Computed values

Within rev-vdW-DF2, Ru(CH3NC(CH3)NCH2)(Me-amd)(CO)2 adsorbed on Al/Ru-terminated RuAl(110) (Me-amd: N,N'-dimethylacetamidinate) is found to have a Bader charge on the adsorbate (net) of -2.51 e, a ΔWF on adsorption, 1.77 nm² per adsorbate of -1.12 eV and a highest harmonic vibrational frequency of the adsorbate of 3076 1/cm.

Cl* on Al-terminated Al$_3$Ti(110) with Al(CH$_3$)* preadsorbed at a coverage of 5.7 nm⁻² (1.4 nm² surface supercell) was studied in rev-vdW-DF2 (remark: an adsorbed state may be short-lived; the layer has a lower arrangement that the search missed; the search may have missed a lower arrangement of the layer), where its Bader charge on the adsorbate (net) equals -0.86 e, its ΔΦ$_{ads}$ equals 0.15 eV and its highest harmonic vibrational frequency of the adsorbate equals 214 1/cm.

Within rev-vdW-DF2, CH$_4$ on Si-terminated Mo$_3$Si(110) with 7.4 preadsorbed CH$_3$ per nm² (1.35 nm² surface supercell) (remark: the layer has a lower arrangement that the search missed) is found to have a Bader charge on the adsorbate (net) of -0.01 e, a ΔΦ$_{ads}$ of 0.00 eV and a highest harmonic vibrational frequency of the adsorbate of 3059 1/cm.

Within rev-vdW-DF2, SiH$_3$Cl on Si-terminated tetragonal WSi$_2$(112) in the presence of preadsorbed chlorine (8.0 × 10¹⁴ atoms/cm²) (1.24 nm² surface supercell) (remark: the surface itself rearranges; the layer has a lower arrangement that the search missed; may include a further rebuilding of the surface) is found to have a Bader charge on the adsorbate (net) of 0.00 e, a ΔΦ$_{ads}$ of -0.18 eV and a highest harmonic vibrational frequency of the adsorbate of 2194 1/cm.

Within rev-vdW-DF2, N$_2$O on Ru(0001) with 1.3 DMBD nm⁻² preadsorbed (1.59 nm² cell, dmbd: 2,3-dimethylbutadiene) is found to have a Bader charge on the adsorbate (net) of -1.24 e, a ΔΦ$_{ads}$ of 0.26 eV and a highest harmonic vibrational frequency of the adsorbate of 846 1/cm.

Within rev-vdW-DF2, AlCl3 adsorbed on Al-terminated Al3Ta(110) precovered with 17.2 Al per nm² (1.4 nm² cell) is found to have a Bader charge on the adsorbate (net) of -1.06 e, a ΔΦ$_{ads}$ of 0.47 eV and a highest harmonic vibrational frequency of the adsorbate of 471 1/cm.

Si$_2$H$_6$ on Rh(111) precovered with C5HF6O2 (hfac) at 1.3 per nm² (1.57 nm² cell, hfac: hexafluoroacetylacetonate) was studied in rev-vdW-DF2 (remark: it may split as it lands), where its Bader charge on the adsorbate (net) equals 0.03 e, its ΔΦ$_{ads}$ equals 0.00 eV and its highest harmonic vibrational frequency of the adsorbate equals 2168 1/cm.

Within r2SCAN+rVV10, adsorbed PH$_3$ on β-Si$_3$N$_4$(10$\bar{1}$0) with surface densities of 4.5 nm⁻² NH$_2$ and 4.5 nm⁻² NH (non-dissociative adsorption, θ = 0.76 nm⁻²) is found to have a Bader charge on the adsorbate (net, positive for electron loss) of 0.00 e and a shift in the local vacuum level above the surface upon adsorption of 0.03 eV.

Within r2SCAN+rVV10, ZrCl4 adsorbed on GaAs(110), with one OH on each top Ga and one H on each top As (coverage 0.74 per nm², intact) (remark: the surface is metastable, as it has a lower form; at best metastable, as a reacted form is lower in r2SCAN+rVV10) is found to have a Bader charge on the adsorbate (net, positive for electron loss) of -0.10 e and a shift in the local vacuum level above the surface upon adsorption of 1.27 eV.

Within rev-vdW-DF2, H$_2$(ads) on Ir(211) (2.2 CH3C5H4/nm² preadsorbed) (1.82 nm² surface supercell) (remark: it may split as it lands) is found to have a Bader charge on the adsorbate (net) of -0.02 e, a ΔΦ$_{ads}$ of 0.00 eV and a highest harmonic vibrational frequency of the adsorbate of 4198 1/cm.

Within rev-vdW-DF2, Ni(iPr-amd)2 adsorbed on Al/Ni-terminated NiAl(110) precovered with 12.2 Al per nm² (1.64 nm² cell, iPr-amd: N,N'-diisopropylacetamidinate) (remark: the surface itself rearranges) is found to have a Bader charge on the adsorbate (net) of -2.69 e.

MoO$_2$F$_2$ on Mo(110) with 14.3 preadsorbed Zn atoms per nm² (1.12 nm² surface supercell) was studied in rev-vdW-DF2, where its Bader charge on the adsorbate (net) equals -1.05 e, its ΔΦ$_{ads}$ equals 0.53 eV and its highest harmonic vibrational frequency of the adsorbate equals 820 1/cm.